When N on O's site with added H near the interface of amorphous Al2O3 on ZnO(11-20) (2.3 Å into the ZnO from interface 1) is calculated with DFT-HSE06 (remark: one site in one model; the passivant doesn't stay bonded at the defect; an unsure charge correction; not checked against measurements), the binding energy of H relative to an interstitial H 5.5 Å into the ZnO, E_F at the VBM of ZnO (positive = bound) is -0.07 eV.